compound, space group, system, theory, remark, result
baddeleyite-type hafnium oxide, -, "complex formed by substitutional Si on the Hf site and substitutional Nb on the Hf site, charge 0, spin 1/2, about C1 symmetry, nucleus: Hf with 7 O at 2.09 to 2.25 Å, 3.44 Å from the atom with the most spin", r²SCAN on HSE06 geometries, hardly checked against measurements for such a metal; the isotropic part lacks core polarization, A_iso(¹⁷⁷Hf) 3.63 MHz; ¹⁷⁷Hf dipolar HFC A_dip (A∥ = A_iso + 2A_dip) -0.31 MHz
"hydroxylated hexagonal La2O3(0001), with 10.0 OH per nm²", -, "band of the bend of OH bonded to two La (the highest in wavenumber of 3 such; one mode per cell) at the reacting site before the step O-H* + MoO2Cl2 → O-MoO2Cl* + HCl, 1.2 nm² cell", DFT (PBEsol), such values missed their lab check in r2SCAN+rVV10; one of several forms of this termination, harmonic wavenumber 802 1/cm
freestanding (-111)-oriented monoclinic ZrO2 (P21/c) thin film with a thickness of 6 cation layers, -, "bare, Al_Zr (1) and F_O (1) per 44 Å² cell, both in the outermost cation layer", r²SCAN+rVV10, not checked against measurements; the k-mesh can miss a band edge, IE (dopant-side face) 6.86 eV; VBM depth below the far-side vacuum level 6.84 eV; EA (surface nearest the dopants) 2.93 eV; electron affinity of the far surface 2.92 eV; calculated E_gap (counting any surface states) 3.92 eV
H3PO4-promoted aqueous-phase hydrolysis of the Si-O linkage in the SiF3-OSi(OH)F2 cluster representing SiO2, -, "associative pathway, 3 additional explicit waters, etchant concentration 1 mol/L", r²SCAN-D4/SMD//B3LYP-D4, this method missed its lab check; the change with temperature is unreliable; a lower path may exist, log10 of the pseudo-first-order Eyring rate constant per bond in s⁻¹ at 80 °C and 1 mol/L etchant 5.4; log10 of the pseudo-first-order Eyring rate constant per bond in s⁻¹ at 160 °C and 1 mol/L etchant 5.6
MoF5 + CH3OH → Mo(CH3O)F4 + HF (gas-phase protonolysis), -, -, CCSD(T)//ωB97X-D3(BJ), the same calculation in ωB97M-V missed its lab check on transition metals' reaction enthalpies, reaction enthalpy ΔHr (298 K) -41.1 kJ/mol
α-quartz silica, P3_221, "complex formed by the O self-interstitial and substitutional P on the Si site, N↑ − N↓ equivalent to 1 μB at q = 0 and 0 μB at q = -1, higher-lying local minimum at q = -1", r²SCAN + one-dimensional multiphonon theory with HSE06 coupling, "depends on where the coupling is taken; such values missed their lab check badly, and real capture can be far faster", "direct non-radiative multiphonon capture cross-section for electrons at 300 K, defect initially in charge state 0 2.2e-20 cm²"
perovskite (SrTiO3)_8 containing 4 Sr-site Ca and 4 Ti-site Hf, -, "single-domain crystal at 0 K modeled by one zero-stress SQS, strain held fixed, space group P1, pseudocubic lattice constants a ≤ b ≤ c", DFT-LDA, "the same calculation in r2SCAN+rVV10 missed its lab check; the perovskite cell's tilts and polarity may come from its cation order; the cell is polar, so this may be a frozen ferroelectric's response; omits the quantum motion that keeps real SrTiO3 non-polar", "εr along a between E = −1 and +1 MV/cm 82.6; a-axis polarisation induced by a field of 1 MV/cm in the less polarisable sense 5.55 μC/cm²; capacitive energy density at an a-axis electric field of 1 MV/cm with the stiffer polarity 2.55 J/cm³; induced dipole moment per unit volume along a at 1 MV/cm (softer bias polarity) 8.89 μC/cm²; energy-storage density W at E = 1 MV/cm (E ∥ a, softer sense) 3.96 J/cm³"
"three-reactant thermal ALD of tungsten on the W(110) facet, with a W(CH3)6 dose, then an O2 dose, then a CH3OH dose", -, "doses: 10 Pa for 2 s then 100 Pa for 10 s then 100 Pa for 10 s, with 5 s purges", a mean-field microkinetic model on optB88-vdW//rev-vdW-DF2 (worse than guessing on published processes), "this model missed its lab check; the model has no sink for the precursor's carbon, so any that stays limits growth; saturation is unsure, as dense layers rebuild the surface; no growth of W, with solid W17O47 favoured; that may be false, as this functional puts deposition too far uphill", net growth per cycle (GPC) of W at 200 °C 0.11 atoms/nm²
2×1-reconstructed (100) face of germanium with one hydrogen atom chemisorbed on every dimer atom, -, "band of the torsion of CH3 bonded to N (mixed with the skeletal bend at Hf bonded to Ge and three N; 3 modes per cell) at the reacting site after the step Ge-H* + Hf(NMe2)4 → Ge-Hf(NMe2)3* + HNMe2, cell area 1.3 nm²", r²SCAN+rVV10, not checked against measurements; the product may have lower forms, IR intensity per cell from the dynamic dipole normal to the surface 13 km/mol
θ-Al2O3, C2/m, "Si on Al's site next to Si on Al's site, charge +1, spin 1/2, on the Al site with 4 O at a mean 1.77 Å and the Al site with 4 O at a mean 1.77 Å, about Cs symmetry, nucleus: O with 1 Si at 1.67 Å and 2 Al at 1.92 Å, 1.67 Å from the atom with the most spin, mean of 2 alike", r²SCAN on HSE06 geometries, this charge is never the stable one; in a test radical the isotropic part was over 25% off the all-electron value, ¹⁷O hyperfine coupling (Axx + Ayy + Azz)/3 -73.1 MHz; A_dip(¹⁷O) (A∥ = A_iso + 2A_dip) -7.43 MHz
rhombohedral indium gallium zinc oxide, R3m, "substitutional Fe on the In site, ordered configuration, charge state 0, spin S = 5/2, n_def = 1 × 10²⁰ cm⁻³", PBEsol (partly with r²SCAN force constants) + T-matrix and Boltzmann transport, "the same calculation in r2SCAN missed its lab check; leaves out scattering by the defect's spin or reorientation; the real, disordered material conducts heat much less well", average defect scattering rate of 3 THz phonons from mass contrast alone 10 ns⁻¹
monoclinic arsenic triselenide, -, "substitutional Sc on the As site, Wyckoff position 4e, coordinated by 3 Se at 2.42 Å on average", hybrid DFT (HSE06), less sure for a partly filled d or f shell; a charge may not be stable, charge-state transition level (+2/0) referenced to the VBM 0.27 eV; charge-state transition level (+2/0) under the CBM 1.77 eV
surface reaction Mo(CO)6(ads) → Mo(CO)5(ads) + CO(ads) on Mo/N-terminated β-Mo2N(001), -, -, RPBE//rev-vdW-DF2, this method puts whole depositions too far uphill, "reaction energy E_rxn, non-interacting separate adsorbates -1.34 eV"
second transition state in the aqueous cleavage of the Si-N bond of Si(CH3)2(NH2)-NHSiH3 (a cluster model of SiCN) by two HF, -, "3 further explicit waters, etchant at 1 mol/L, its parts already together, associative path; at this point: 2 H transfers", B3LYP-D4/C-PCM, -, Si(central)–N(leaving) bond length 1.808 Å; absolute value of the imaginary frequency 746 1/cm
amorphous oxide of Ga and Zn in the atomic ratio 1:1, -, "O atom (bonded to 3 Ga; 3.28 Å from the defect) at an O vacancy (charge +2; the missing O was bonded to 2 Ga and 1 Zn; nearest metals Zn at 2.0 Å, Ga at 2.2 Å, Ga at 2.9 Å, Zn at 3.3 Å and Ga at 3.5 Å)", LAK on r²SCAN geometries, such values missed their lab check; a learned potential made the glass, oxygen-17 quadrupolar coupling C_Q 5.71 MHz
amorphous Ga-Zn oxide (Ga:Zn = 2:1), -, "Zn atom (bonded to 5 O; to 4 O without the defect; 2.64 Å from the defect) at interstitial H (charge +1; as a hydroxyl; nearest metals Zn at 2.4 Å, Ga at 2.4 Å, Ga at 2.5 Å, Zn at 2.6 Å and Ga at 2.7 Å)", LAK on r²SCAN geometries, such values missed their lab check; a learned potential made the glass, QCC C_Q for Zn-67 -28.4 MHz